With revTPSS, we obtain for Pd2Sb2TeSe (P21) (remark: doubtful: it includes the strain energy of another functional's geometry) a formation energy of -0.37 eV per atom.
Calculations on SnSi2O6 (C2) with PBE+D3(BJ) (remark: doubtful: it includes the strain energy of another functional's geometry) yield a formation energy of -2.32 eV per atom.
With r2SCAN, we obtain for Li2PdO2 (Immm) (remark: doubtful: it includes the strain energy of another functional's geometry) a formation energy of -1.55 eV per atom.
With PBEsol, we obtain for CsRbLa2Si8 (C2) a formation energy of -0.18 eV per atom.
Calculations on ScInAlN3 (Cc) with PBE yield a formation energy of -0.94 eV per atom.
Calculations on In4ScAlAs6 (P3m1) with r2SCAN yield a formation energy of -0.53 eV per atom.
With PET-MAD-S 1.6 (machine-learned potential), we obtain for α-silver difluoride (Pbca) (remark: doubtful: it includes the strain energy of another functional's geometry) a formation energy of -1.31 eV per atom. Experiment gives it a formation enthalpy of -354 kJ/mol (298.15 K).
With r2SCAN, we obtain for Ba3Ti2NbO9 (P-3m1) (remark: doubtful: it includes the strain energy of another functional's geometry) a formation energy of -3.34 eV per atom.
With PBEsol, we obtain for Fe2PdCo3Ni3 (P31m) a formation energy of 0.04 eV per atom.
Calculations on ScInN2 (P2/m) with PET-OMat-S (machine-learned potential) yield a formation energy of -0.82 eV per atom.
Calculations on normal spinel magnesium thioindate with PBE yield a formation energy of -0.83 eV per atom.
With SevenNet-l3i5 (machine-learned potential), we obtain for KCuBi2O6 (R32) a formation energy of -0.83 eV per atom.
With AM05, we obtain for dibarium nitride (R-3m) (remark: doubtful: it includes the strain energy of another functional's geometry) a formation energy of -0.61 eV per atom.
With PET-OMat-S (machine-learned potential), we obtain for chalcopyrite cadmium germanium diphosphide (I-42d) a formation energy of -0.11 eV per atom. Experimentally, it has a formation enthalpy of -97.2 kJ/mol.
Calculations on K3NbSe4 (R3c) with r²SCAN+rVV10 (remark: doubtful: it includes the strain energy of another functional's geometry) yield a formation energy of -1.29 eV per atom.
Calculations on YGaO3 (R3c) with PBE yield a formation energy of -2.64 eV per atom.
With PBE+D3(BJ), we obtain for an ultrathin sheet of ZrTiSe2Te2 (Pm) (1-layer) a formation energy of -0.88 eV per atom.
With MACE-MPA-0 (machine-learned potential), we obtain for InGa2Al2AsP4 (Cm) a formation energy of -0.44 eV per atom.
Calculations on an ultrathin sheet of bismuth trisulfide (R-3m) (1-layer) with PBE+D3(BJ) yield a formation energy of -0.42 eV per atom.
With PBEsol, we obtain for orthorhombic indium(II) sulfide a formation energy of -0.55 eV per atom. In experiments on it, the formation enthalpy is -133.9 kJ/mol (298 K).
Calculations on Sc5InN6 (C2/m) with SCAN (remark: doubtful: it includes the strain energy of another functional's geometry) yield a formation energy of -1.82 eV per atom.
Calculations on HgMg5S4Se2 (Cm) with PW91 (remark: doubtful: it includes the strain energy of another functional's geometry) yield a formation energy of -1.23 eV per atom.
Calculations on Y3InPN3 (P4/mmm) with SevenNet-0 (machine-learned potential) yield a formation energy of -0.98 eV per atom.
Calculations on TaNbAs2Sb2 (Cm) with PBEsol yield a formation energy of -0.38 eV per atom.
With PBE+D3(BJ), we obtain for Ga4Te2SeS (Pm) a formation energy of -0.45 eV per atom.
Calculations on TiZr2NbO8 (Pmmm) with MACE-MPA-0 (machine-learned potential) yield a formation energy of -3.15 eV per atom.
With PET-MAD-S 1.6 (machine-learned potential), we obtain for an ultrathin sheet of Pt3Se4Te2 (P3m1) (1-layer) (remark: doubtful: it includes the strain energy of another functional's geometry) a formation energy of -0.40 eV per atom.
Calculations on a sheet of Bi5SbTe3Se6 with PBEsol+D3 (remark: doubtful: it includes the strain energy of another functional's geometry) yield a formation energy of -0.19 eV per atom.
Calculations on AlB2-type ScB2 (P6/mmm) with r2SCAN (remark: doubtful: it includes the strain energy of another functional's geometry) yield a formation energy of -0.91 eV per atom. Experimentally, it has a formation enthalpy of -63.3 kcal/mol (298 K).
Calculations on Ag4SeTe (Pc) with PET-MAD-S 1.6 (machine-learned potential) (remark: doubtful) yield a formation energy of -0.10 eV per atom.
With PET-OMat-S (machine-learned potential), we obtain for IrPtGeSi (P21/m) a formation energy of -0.57 eV per atom.
Calculations on TiAl4 (C2/m) with LDA (remark: doubtful: it includes the strain energy of another functional's geometry) yield a formation energy of -0.19 eV per atom.